Computed values

Q: What does r²SCAN give for Ti4Zn2N (space group Fd-3m) (remark: metallic, and in good metals electrons carry most of the heat)?
A: The bulk-to-shear modulus ratio is 2.18, the speed of longitudinal sound waves is 6.59 km s⁻¹, the transverse acoustic velocity is 3.52 km s⁻¹, the Debye-averaged speed of sound is 3.93 km s⁻¹, the Debye temperature θ$_{D}$ is 488 K and the minimum lattice thermal conductivity is 1.3 W m⁻¹ K⁻¹.